Computed values

Calculations on the reaction PH2(tBu) → C4H10P* + H* (by P-H scission, with the H going to the surface's O; PH2(tBu) = (tert-butyl)phosphine) on amorphous HfO2 with 6.7×10¹⁴ OH/cm² (slab cell with a surface area of 1.19 nm²) with r2SCAN+rVV10 (remark: one patch of a glass that a learned potential made; other bonds change too) yield a H-O distance at the transition state (a bond that the reaction forms) of 1.18 Å, a P-Hf distance at the transition state (a bond that the reaction forms) of 2.79 Å, a P-H distance at the transition state (a bond that the reaction breaks) of 1.84 Å and a lower bound on the transition state's imaginary frequency of 565 cm-1.
Calculations on the reaction C6H11O* + H* → C6H12O at a full inhibitor layer of 3-hexyne (bound by hexyne + H* → C6H11*; 2.7 per nm²) on amorphous MoO3 with an OH density of 4.1 nm⁻², as a model of native Mo oxide (slab cell with a surface area of 1.46 nm²) with r2SCAN+rVV10 (remark: one patch of a glass that a learned potential made; the reference surface relaxed to a lower form) yield a H-O distance at the transition state (a bond that the reaction forms) of 1.18 Å, a O-H distance at the transition state (a bond that the reaction breaks) of 1.28 Å, a O-Mo distance at the transition state (a bond that the reaction breaks) of 2.04 Å, a lower bound on the transition state's imaginary frequency of 1306 cm-1 and a zero-point correction to the activation barrier of -0.12 eV.
With r2SCAN+rVV10, we obtain for the reaction O-MoOCl3* + H2O → O-MoCl3(OH)2* (addition across a double bond; following O-H* + MoOCl4 → O-MoOCl3* + HCl; the grafted Mo is bonded to one O of the surface) on low-cristobalite SiO2(101) with 4.9 single silanol groups per square nanometre (lateral cell area of 1.63 nm²) a H-O distance at the transition state (a bond that the reaction forms) of 1.14 Å, a Mo-O distance at the transition state (a bond that the reaction forms) of 2.10 Å, a O-H distance at the transition state (a bond that the reaction breaks) of 1.32 Å and a lower bound on the transition state's imaginary frequency of 1228 cm-1.
With r2SCAN+rVV10, we obtain for the reaction C2H5O* + H2O → EtOH + OH* at a full inhibitor layer of ethanol (bound by EtOH → C2H5O* + ½ H2; 6.7 per nm²) on W (110), bare (slab cell with a surface area of 1.48 nm²) a H-O distance at the transition state (a bond that the reaction forms) of 1.28 Å, a O-H distance at the transition state (a bond that the reaction breaks) of 1.12 Å, a O-W distance at the transition state (a bond that the reaction breaks, shorter of two) of 2.10 Å, a O-W distance at the transition state (a bond that the reaction breaks, longer of two) of 3.29 Å, a lower bound on the transition state's imaginary frequency of 190 cm-1 and a zero-point correction to the transition-state energy (relative to the separated reactants) of 0.04 eV.